Computed values

Q: What does rev-vdW-DF2 give for Lu2Ge2O5 in #164 (at the lattice parameters of Sc2Ge2O5)?
A: The calculated energy gap is 1.01 eV.

Task: estimate the HSE06 result for Ti2SiGeO8 in I-4m2 (on the lattice of Hf2SiGeO8).
Answer: calculated energy gap 3.85 eV

Task: estimate the B3LYP result for K3NaAu2As2 in Pm (at 4 GPa).
Answer: calculated energy gap 1.86 eV

Q: What does WC give for EuHCl in #129 (uniaxial [110] strain of +1%) (remark: doubtful: the gap is so narrow that the bands may be crossed or inverted)?
A: The calculated energy gap is 0.12 eV.

Q: What does SOGGA11 give for Ni2Al in #139?
A: The calculated energy gap is 0.00 eV.

Q: What does HSE06 give for orthorhombic tridymite (SiO2) in #20 (uniaxial [100] strain of +1%)?
A: The calculated energy gap is 7.36 eV.
Experiment gives unstrained SiO2 (phase not stated) a band gap of 9.0 eV (indirect).

Task: estimate the PBEsol result for InAl3PAs3 in Pmm2 (-2.4% uniaxial strain along [001]).
Answer: calculated energy gap 1.19 eV

Task: estimate the r2SCANh result for Lu4AlSiNO8 in #14.
Answer: calculated energy gap 5.01 eV